* Hf2TiC3 (space group P-3m1), neutral O interstitial, 24-atom cell: DFT (PBEsol) DOS within ~0.4 eV of EF 0.166 states/eV per atom
* monoclinic C1 Si3 (space group Cm): DFT (PBEsol) atomic volume 14.9 Å3/atom
* half-Heusler ScAuSn, (110) surface, film 11.5 angstroms in thickness: DFT (PBE) surface formation energy 1.26 J/m^2
* δ-WN (space group P-6m2), (11-20) surface, film 5.7 angstroms in thickness: vdW-DF-C09 DOS within ~0.2 eV of EF 0.338 states/eV per atom
* VPtNi (space group Pmmm), (110) surface, 4.3 Å film: DFT (PBEsol) computed bandgap 0.00 eV
* monoclinic Al2 C3 Zr5 (space group C2/m), tungsten on the zirconium site (site 3 of 3), 1-in-15 replacement: DFT (r2SCAN) energy of substitution 1.13 eV
* hexagonal Cl1 Te1 Y1 (space group P6_3mc), (11-20) surface, film 8.5 angstroms in thickness: DFT (PBEsol) ionisation energy 5.22 eV
* monoclinic Mo1 S4 Ta1 (space group Pm), nanosheet, 2L: DFT (PBE) work function 6.04 eV